First-principles data

cubic TaIrTiAl (F-43m) was studied in HSE06 (remark: not the ground state; without LO-TO splitting), where its ω_max(Γ) equals 322 cm^-1.